ordered Sc6IrTe1.5Se0.5 (space group #174) by PET-OMAD-S (machine-learned potential) -> volume 20.9 Å^3/atom
Au3La3Sb4 (space group #220), P_Sb defect, 1 in every 16 substituted by r²SCAN+D4+SOC (remark: doubtful: it includes the strain energy of another functional's geometry) -> substitution energy E_sub 0.53 eV
NiPt5 (space group #189), (10-10) slab, 12.2 Å slab by r2SCAN (remark: doubtful) -> surface energy per unit area 1.96 J m-2
Sr2Ag6Sn (space group P-3m1), (11-20) surface, 11.9 Å film by PET-MAD-S 1.6 (machine-learned potential) -> surface energy per unit area 0.74 J m-2